Calculated properties

Task: estimate the Stillinger-Weber (force field) result for Hg6Cd2SeS3Te4 in Pm.
Answer: polycrystalline shear modulus in the Voigt-Reuss-Hill approximation 18.32 GPa, Hill Young's modulus E_H 48.77 GPa, highest Γ-point phonon frequency of the simulation cell 343.2 cm-1, enthalpy of mixing ΔH_mix from the R3m end members Hg3CdSe2Te2 and Hg3CdS2Te2 2.600 meV per atom, isotropic Poisson ratio (VRH) 0.331 and polycrystalline longitudinal sound velocity 3.123 km s⁻¹